{"formula": "MeOH adsorbed on amorphous InGaZnO4 with 6.9 OH per nm²", "case": "coverage 0.86 per nm², reacted: split into CH3O (on Ga) and H (on O), 1 O-H bond opened", "xc": "HSE06-D3//r2SCAN+rVV10", "remark": "not checked against measurements; one small patch, and a learned potential made the glass; the surface is metastable, as it has a lower form; other products may be lower", "reactive adsorption energy from the gas (negative if exothermic) [eV]": -1.13}
{"formula": "free-standing (111) slab of polar orthorhombic (Pca21) HfO2 with 2 cation layers", "case": "polar axis c, with 4 × (O replaced by 2 F) on each face per 45 Å² cell, faces named by its polarization as cut", "xc": "r2SCAN+rVV10", "remark": "not checked against measurements; the film left that phase as it relaxed, and what it became depends on the search; the phase may yet survive in DFT; the k-mesh can miss a band edge", "ionization potential of the positively poled surface [eV]": 8.62, "ionisation energy I of the surface with negative bound charge [eV]": 8.88, "EA (positive polar face) [eV]": 3.51, "E_vac − E_CBM at the negative polar face [eV]": 3.77, "computed band gap (counting any surface states) [eV]": 5.11}